First-principles data

formula  space group  system  functional  average volume per atom [Å³/atom]
TaNi₃Cu₃Ga  Pmmm, #47  -2.4% uniaxial strain along [100]  PBEsol  12